Simulation summary

trigonal Ba5Co2Nb2O14 (P-3m1) by r2SCAN+U → theoretical density 5.71 g cm⁻³, formation energy ΔE_cp relative to the most competing phases 54 meV per atom
rhombohedral Na2FeRhO6 (R3) by PBEsol → theoretical density 4.31 g cm⁻³
rhombohedral MgAu2Sn3Bi3 (R3m) by r2SCAN → theoretical density 9.28 g cm⁻³, energy of cohesion 2.91 eV atom⁻¹, total DOS at the Fermi energy 0.303 per eV per atom
trigonal LiFePdF6 (P-31c) by r2SCAN → theoretical density 4.64 g cm⁻³, formation energy ΔE_cp relative to the most competing phases 16 meV per atom, energy of cohesion 4.07 eV atom⁻¹
K4Cu3O6 (C2/m) by r2SCAN → theoretical density 3.33 g cm⁻³, formation energy ΔE_cp relative to the most competing phases 5 meV per atom, energy of cohesion 3.67 eV atom⁻¹, total DOS at the Fermi energy 0.21 per eV per atom
monoclinic LiMn2O3(OH)3 (Cm) by r2SCAN → theoretical density 3.63 g cm⁻³, energy of cohesion 4.39 eV atom⁻¹
orthorhombic Nd2CrN2S (Pmmn) by HSE06 → theoretical density 6.61 g cm⁻³
orthorhombic LiVO(PO4) (Cmme) by r2SCAN+U → theoretical density 3.21 g cm⁻³
triclinic MnTaF6 (P-1) by r2SCAN+U → theoretical density 4.91 g cm⁻³, formation energy ΔE_cp relative to the most competing phases 75 meV per atom
monoclinic Cr2F5 (C2/m) by r2SCAN+U → theoretical density 3.29 g cm⁻³, formation energy ΔE_cp relative to the most competing phases 51 meV per atom
orthorhombic VAsO4 (Cmcm) by r2SCAN+U → theoretical density 4.54 g cm⁻³, formation energy ΔE_cp relative to the most competing phases 2 meV per atom
rock-salt CdS (Fm-3m) by r2SCAN → theoretical density 5.92 g cm⁻³, formation energy ΔE_cp relative to the most competing phases 80 meV per atom, energy of cohesion 2.74 eV atom⁻¹; vs experimental value: CdS (P63mc): cohesive energy 131.6 kcal/mol; CdS (hexagonal, P63mc): density 4.82 g/cm³ (298 K)
hexagonal Sr2Cu3Ga (P6/mmm) by r2SCAN → theoretical density 5.25 g cm⁻³, formation energy ΔE_cp relative to the most competing phases 68 meV per atom, energy of cohesion 3.16 eV atom⁻¹, total DOS at the Fermi energy 0.50 per eV per atom
rhombohedral TlO (R-3m) by r2SCAN+rVV10 → theoretical density 11.20 g cm⁻³, energy of cohesion 3.37 eV atom⁻¹, total DOS at the Fermi energy 0.008 per eV per atom
hexagonal HfTa4C5 (P63/mmc) by r2SCAN → theoretical density 13.94 g cm⁻³, formation energy ΔE_cp relative to the most competing phases 25 meV per atom, energy of cohesion 8.39 eV atom⁻¹, total DOS at the Fermi energy 0.22 per eV per atom
Sr2YBiO6 (Fm-3m) by PBE → theoretical density 6.01 g cm⁻³, energy of cohesion 5.20 eV atom⁻¹
RbAuI2 (Pa-3) by r2SCAN+rVV10 → theoretical density 5.27 g cm⁻³, formation energy ΔE_cp relative to the most competing phases 57 meV per atom, energy of cohesion 2.73 eV atom⁻¹
cubic Cs2AgCeI6 (Fm-3m) by r2SCAN+U → theoretical density 4.56 g cm⁻³, formation energy ΔE_cp relative to the most competing phases 17 meV per atom
orthorhombic Ti3Ta2MoB4 (Amm2) by r2SCAN → theoretical density 9.08 g cm⁻³, formation energy ΔE_cp relative to the most competing phases 53 meV per atom, energy of cohesion 6.74 eV atom⁻¹, total DOS at the Fermi energy 0.53 per eV per atom
monoclinic RuSi4P4 (Cc) by r2SCAN → theoretical density 3.69 g cm⁻³, formation energy ΔE_cp relative to the most competing phases 49 meV per atom, energy of cohesion 4.64 eV atom⁻¹
LaIr2B2 (I4/mmm) by r2SCAN → theoretical density 11.58 g cm⁻³, formation energy ΔE_cp relative to the most competing phases 85 meV per atom, energy of cohesion 6.88 eV atom⁻¹, total DOS at the Fermi energy 0.29 per eV per atom
tetragonal BaSnAs (P4/nmm) by r2SCAN → theoretical density 5.33 g cm⁻³, formation energy ΔE_cp relative to the most competing phases 47 meV per atom, energy of cohesion 3.61 eV atom⁻¹, total DOS at the Fermi energy 0.37 per eV per atom
orthorhombic K2Li3MnS4 (Ibam) by r2SCAN → theoretical density 2.24 g cm⁻³, formation energy ΔE_cp relative to the most competing phases 63 meV per atom, energy of cohesion 3.46 eV atom⁻¹, total DOS at the Fermi energy 0.19 per eV per atom
LiNiPd2 (P4mm) by r2SCAN → theoretical density 8.78 g cm⁻³, formation energy ΔE_cp relative to the most competing phases 83 meV per atom, energy of cohesion 3.78 eV atom⁻¹, total DOS at the Fermi energy 0.46 per eV per atom
tetragonal NdIr6B2C (I4/mmm) by r2SCAN+rVV10 → theoretical density 16.44 g cm⁻³, formation energy ΔE_cp relative to the most competing phases 115 meV per atom, total DOS at the Fermi energy 0.50 per eV per atom
Cs2CoH7 (P-42m) by r2SCAN → theoretical density 3.01 g cm⁻³, energy of cohesion 2.40 eV atom⁻¹
triclinic NH4PI4 (P-1) by r2SCAN+D4 → theoretical density 3.49 g cm⁻³, formation energy ΔE_cp relative to the most competing phases 38 meV per atom
Rb2YTiCl6 (P-3m1) by r2SCAN+U → theoretical density 3.00 g cm⁻³, formation energy ΔE_cp relative to the most competing phases 99 meV per atom
Rb2AgYCl6 (Fm-3m) by r2SCAN+rVV10 → theoretical density 3.28 g cm⁻³, formation energy ΔE_cp relative to the most competing phases 28 meV per atom, energy of cohesion 3.87 eV atom⁻¹
orthorhombic YSBr (Pmmn) by r2SCAN+D4 → theoretical density 3.74 g cm⁻³, formation energy ΔE_cp relative to the most competing phases -14 meV per atom; vs experimental value: density 3.79 g/cm³ (FeOCl type, X-ray density)
Ta2NiP (Amm2) by r2SCAN → theoretical density 13.16 g cm⁻³, energy of cohesion 6.72 eV atom⁻¹, total DOS at the Fermi energy 0.391 per eV per atom
trigonal U2ON2 (P3m1) by r2SCAN → theoretical density 12.18 g cm⁻³, formation energy ΔE_cp relative to the most competing phases 63 meV per atom, energy of cohesion 6.84 eV atom⁻¹, total DOS at the Fermi energy 0.61 per eV per atom